According to DFT (r2SCAN), silver impurity at the CSL Σ5 (310)[001] symmetric tilt boundary in fcc copper (most stable site, solute coverage of 1 atom per 0.81 nm²) has a shortest Ag-Cu distance from the solute of 2.66 Å, a Bader charge of the silver solute of -0.03 e and an atomic volume of the Ag solute (Voronoi) of 14.8 Å^3.